Calculated properties

Formula  Symmetry  Case  Method  Remark  Result
gaseous TeMe(SMe)  -  name: (methanethiolato)(methyl)tellurium  ωB97M-V without VV10//ωB97X-D3(BJ)  -  total dipole moment 1.79 D
reaction TaCl₂I(g) + e⁻ → TaClI(g) + Cl⁻(g)  -  -  B2GP-PLYP-D3(BJ)//ωB97X-D3(BJ)  not checked against measurements; a ground state's spin is unsure  thermodynamic energy threshold E_thr at 0 K 1.31 eV
Ta((CH3)3CN)(N(CH3)2)3(NH2) adsorbed on N-terminated ε-TaN(10-11)  -  -  rev-vdW-DF2  -  length of the longest C-N bond within the adsorbed species 1.48 Å; intramolecular C–H bond length of the adsorbed species 1.15 Å
a-InZnO (In:Zn = 1:3)  -  O atom (bonded to 1 In and 3 Zn; 3.52 Å from the defect) at an O vacancy holding one H (charge -1; as H on metal; the missing O was bonded to 1 In and 3 Zn; nearest metals In at 1.4 Å, Zn at 1.8 Å, Zn at 2.1 Å, Zn at 2.7 Å and Zn at 3.3 Å)  LAK on r²SCAN geometries  such values missed their lab check; a learned potential made the glass; it may ionize in a larger cell; metals trap two of the electrons, and in HSE06 such forms are almost never as stable as charge +1; the sign means little, as η is near 1  C_Q(¹⁷O) -2.12 MHz
Sr/Ti co-substituted wurtzite GaN with cation-site fractions of 8.33% Sr and 8.33% Ti  -  no applied stress, one quasirandom Ga₄₀Sr₄Ti₄N₄₈ supercell, single-domain homogeneous reversal by way of the h-BN-type structure  DFT-LDA  not checked against measurements  transition-state energy for polarization switching, relative to the initial polar state 376.5 meV per formula unit; energy of the polarization-reversed state with respect to the starting state, for a fixed dopant arrangement 13.2 meV per formula unit; P_s along c (ΔP/2) 129.1 μC/cm²
thermal ALD of RhSi on Si-terminated MnP-type RhSi(011) (axes b < a < c) from [RhCl(CO)2]2, then SiH3CH3  -  doses: 10 Pa for 2 s then 100 Pa for 10 s, with 5 s purges  a mean-field microkinetic model on RPBE//rev-vdW-DF2 (worse than guessing on published processes)  this model missed its lab check; growth from the precursor alone may be false; the model has no sink for the precursor's carbon, so any that stays limits growth; some by-products' volatility is assumed; saturation is unsure, as dense layers rebuild the surface; no growth of RhSi, with solid C favoured; that may be false, as this functional puts deposition too far uphill; not yet steady  net Rh loading per cycle at T = 100 °C 0.091 atoms/nm²; net Si loading per cycle at T = 100 °C 0.0098 atoms/nm²
α-SnO  P4/nmm  Au on Sn's site  DD-RSH-CAM  -  Au–O nearest-neighbour bond length for charge -1 2.94 Å; Au off-site displacement, q = -1 0.90 Å; Au–Sn nearest-neighbour bond length for charge -2 3.01 Å; Au off-site displacement, q = -2 0.92 Å
α-cristobalite SiO₂(101) with a single-silanol density of 4.9 nm⁻²  -  band of the Zr-O stretch of O bonded to Hf and Zr (mixed with the skeletal bend at Hf bonded to five O; skeletal bend at Zr bonded to three Cl and two O; one mode per cell) at the reacting site after the step Hf-O-H* + ZrCl4 → Hf-O-ZrCl3* + HCl (earlier: HfCl4 binds at O-H and loses Cl as HCl, then H2O replaces the grafted group's Cl with OH, releasing HCl (three times)), lateral cell size 1.6 nm²  GGA-PBEsol  the product may have lower forms  average length of the stretching bonds 1.944 Å
monoclinic HfO₂  -  As-for-Hf substitution, charge state -1, free-carrier scattering neglected, defect concentration 1×10²⁰ cm⁻³, lattice parameters a < b < c  PBEsol (partly with r²SCAN force constants) + T-matrix and Boltzmann transport  the same calculation in r2SCAN missed its lab check on dopants that give free carriers; the defect's scattering is probably a little low; the host's anharmonic force constants fit less well than usual  lattice contribution to the thermal conductivity parallel to a at 300 K 11.9 W/mK; lattice contribution to the thermal conductivity along [010] at 300 K 13.7 W/mK; lattice thermal conductivity κ_L along c* at 300 K 10.3 W/mK
wurtzite AlN with Mg on 16.7% of the cation sites and Si on 16.7% of the cation sites  -  (0001) film at 0% biaxial strain, one quasi-random Al32Mg8Si8N48 cell, single domain  GGA-PBEsol  not checked against measurements  elastic constant C11 347 GPa; elastic constant C12 129 GPa; elastic constant C13 104 GPa; elastic constant C33 321 GPa; elastic constant C44 103 GPa
the gas-phase reaction SiI3N(CH3)2 → CH3NCH2 + SiHI3  -  -  ωB97M(2)//PBE0-D3(BJ)  not checked against measurements  298 K enthalpy of reaction 166.6 kJ mol⁻¹
a free-standing (10-10) film of 5 cation layers cut from wurtzite (P63mc) GaN  -  bare  r²SCAN+rVV10  this method missed its lab check  interlayer relaxation between cation layers 1 and 2 relative to the bulk (numbered from the surface, averaged over both faces) -2.8 %; interlayer relaxation between cation layers 2 and 3 relative to the bulk (numbered from the surface, averaged over both faces) -0.6 %
complex of SiH₄ with atomic oxygen that precedes the gas-phase abstraction yielding SiH₃ and OH  -  in the S = 1 spin state  ωB97M-V//ωB97X-D3(BJ)  not checked against measurements  ΔH_298 with respect to the isolated reactants -2.0 kJ mol⁻¹
[Cu(OH)₂]- (solvent: water)  -  linear, S = 0  B3LYP-D4/C-PCM with no outer waters  -  largest harmonic wavenumber 3794 cm-1
Σ5 (210)[001] symmetric tilt grain boundary in diamond-cubic C  -  -  GGA-PBEsol  not checked against measurements  work of separation of the interface 9.48 J/m2
the aqueous conversion of [Mn(HO2)2(H2O)4] (octahedral, sextet, ligand bound by 2 O, protonated at O ×2) to [Mn(HO2)2(H2O)3] (trigonal bipyramidal, sextet, ligand bound by 2 O, protonated at O ×2)  -  balanced by liquid water; ligand, in any protonation state: peroxide  PBE0-D3(BJ)/SMD//B3LYP-D4 with no outer waters  not checked against measurements  ΔG° at 25 °C -5.8 kJ mol⁻¹